First-principles data

Calculations on PtCu2Zn3 (P4/mmm, tetragonal) (in the unit cell of PtAu2Zn3) with r2SCAN yield a mean distance to the nearest neighbour of 2.709 Å and a mean distance from the Cu site to its 12 nearest neighbours of 2.785 Å.
Calculations on Mg2LuAg (F-43m, cubic) (in the unit cell of Mg2LaAg) with r2SCAN yield a mean distance to the nearest neighbour of 3.171 Å and a mean distance from the Lu site to its 8 nearest neighbours of 3.171 Å.